HSE06 gives interstitial Fe in alpha-Al2O3 (R-3c) (charge 0, spin 1, about S6 symmetry, nucleus: Al with 6 O at 1.84 to 1.98 Å, 3.68 Å from the atom with the most spin, mean of 6 alike) (remark: the isotropic part lacks core polarization) an isotropic ²⁷Al hyperfine coupling a of 1.64 MHz and an axial ²⁷Al hyperfine coupling b (A∥ = a + 2b) of 0.45 MHz.